DFT results

formula; symmetry; system; theory; remark; result
InGaAs2; Cm; Cm order with 39% unlike pairs; PBEsol; -; volume 25 A^3/atom
tetragonal Ta₅Nb₂Ru₇; P4/mmm, tetragonal; -; MACE-MPA-0 (machine-learned potential); -; bulk modulus B 206 GPa
tetragonal Fe₃Ni₅Zn₂; P4/mmm, tetragonal; +6.75% [100]/[001] shear strain; PBE; -; magnetic moment per atom 1.0 μ_B/atom
Ge3Si5; Pm; -0.8% uniaxial strain along [100]; PBE; doubtful: the gap is so narrow that the bands may be inverted; conduction-band effective mass 0.29 m_0
monoclinic In₄Ga₂P₃As₃; Cm, monoclinic; -0.75% [001] uniaxial strain; PBEsol; -; "strain energy per atom 0.424 meV atom⁻¹; stress along the uniaxial loading direction (positive for tension) -0.697 GPa"
rhombohedral ZnCdW₂O₆; R32, rhombohedral; -1.5% equibiaxial strain in (0001); PBEsol; -; computed energy band gap 0.0 eV
trigonal ordered WSe₀.₅Te₁.₅; P3m1, trigonal; -1.6% equibiaxial strain in (0001); GLLB-SC; -; computed smallest direct gap 1.346 eV
orthorhombic HgCuMgO₃; Pmm2, orthorhombic; at 12 GPa; PBEsol; -; volume 10 A^3/atom